{"formula": "La3Si2", "sg": "R-3", "case": "(10-10) surface", "xc": "r²SCAN", "workfunction [eV]": 2.79}
{"formula": "CaBi2O6", "sg": "P4_2/mnm", "xc": "r²SCAN", "magnetic moment per atom [μ_B/atom]": 0.00}